DFT results

When LiGaH [R-3m] is calculated with MACE-MPA-0 (machine-learned potential), the volume is 13.7 Å³/atom.